Relaxed structures from a DFT study of Mo(NH2)F3 adsorbed on Mo/N-terminated β-Mo2N(001)

They can include metastable forms and reference structures, such as a clean host or a free molecule. Learned potentials proposed many of the starting structures, and made any amorphous part.

A slab (F3H2Mo73N37, net moment 0.9 μB), relaxed in rev-vdW-DF2 with the first 72 atoms held:
115
Lattice="12.0037 0 0 -3.0009 9.0027 0 0 0 27.5" pbc="T T F"
Mo 1.511 1.5 6
Mo 7.512 1.5 6
Mo -1.49 4.501 6
Mo 4.511 4.501 6
Mo 1.51 7.502 6
Mo 7.512 7.502 6
N 0.01 0 6.094
N 6.012 0 6.094
N 3.011 3.001 6.094
N 9.013 3.001 6.094
N 0.01 6.002 6.094
N 6.012 6.002 6.094
Mo 4.511 1.5 6.189
Mo 10.513 1.5 6.189
Mo 1.511 4.501 6.189
Mo 7.512 4.501 6.189
Mo -1.49 7.502 6.189
Mo 4.511 7.502 6.189
Mo 3.011 0 7.997
Mo 9.013 0 7.997
Mo 0.01 3.001 7.997
Mo 6.012 3.001 7.997
Mo 3.011 6.002 7.997
Mo 9.013 6.002 7.997
N 1.511 1.5 8.091
N 7.512 1.5 8.091
N -1.49 4.501 8.091
N 4.511 4.501 8.091
N 1.51 7.502 8.091
N 7.512 7.502 8.091
Mo 0.01 0 8.185
Mo 6.012 0 8.185
Mo 3.011 3.001 8.185
Mo 9.013 3.001 8.185
Mo 0.01 6.002 8.185
Mo 6.012 6.002 8.185
Mo 4.511 1.5 9.993
Mo 10.513 1.5 9.993
Mo 1.511 4.501 9.993
Mo 7.512 4.501 9.993
Mo -1.49 7.502 9.993
Mo 4.511 7.502 9.993
N 3.011 0 10.088
N 9.013 0 10.088
N 0.01 3.001 10.088
N 6.012 3.001 10.088
N 3.011 6.002 10.088
N 9.013 6.002 10.088
Mo 1.511 1.5 10.182
Mo 7.512 1.5 10.182
Mo -1.49 4.501 10.182
Mo 4.511 4.501 10.182
Mo 1.51 7.502 10.182
Mo 7.512 7.502 10.182
Mo 0.01 0 11.99
Mo 6.012 0 11.99
Mo 3.011 3.001 11.99
Mo 9.013 3.001 11.99
Mo 0.01 6.002 11.99
Mo 6.012 6.002 11.99
N 4.511 1.5 12.084
N 10.513 1.5 12.084
N 1.511 4.501 12.084
N 7.512 4.501 12.084
N -1.49 7.502 12.084
N 4.511 7.502 12.084
Mo 3.011 0 12.178
Mo 9.013 0 12.178
Mo 0.01 3.001 12.178
Mo 6.012 3.001 12.178
Mo 3.011 6.002 12.178
Mo 9.013 6.002 12.178
N 6.006 0.005 14.044
N 3.001 3.02 14.05
N 9.024 2.987 14.05
N 6.017 5.998 14.044
Mo 7.498 1.483 14.147
N 0.011 6.007 14.053
Mo 1.516 7.524 14.15
Mo 7.499 7.489 14.144
N -2.991 9.001 14.053
Mo 1.5 1.506 14.151
Mo 4.507 1.524 14.248
Mo -1.483 4.496 14.153
Mo 1.469 4.47 14.248
Mo 4.527 4.518 14.154
Mo 10.544 1.523 14.253
Mo 7.515 4.478 14.251
Mo -1.487 7.505 14.258
Mo 4.528 7.518 14.253
Mo 0.052 0.011 16.045
Mo 0.013 3.007 15.974
Mo 2.995 2.954 16.039
Mo 6.012 2.997 15.969
Mo 9.018 3.042 16.038
Mo -0.036 5.978 16.047
Mo 9.02 6.011 15.968
Mo 0 8.998 15.976
Mo 3.023 6.024 16.082
Mo 5.941 6.047 16.114
Mo 3.072 8.949 16.113
Mo 6.007 8.988 16.051
N 7.517 1.551 16.267
N 4.506 4.434 16.277
N 1.438 7.516 16.264
N 7.569 7.488 16.256
N 1.497 1.508 16.353
N -1.491 4.49 16.355
Mo 4.508 7.501 17.964
N 3.049 6.065 18.238
F 5.928 6.066 18.234
F 3.087 8.935 18.236
F 5.952 8.929 18.181
H 2.158 6.365 18.65
H 3.327 5.173 18.662
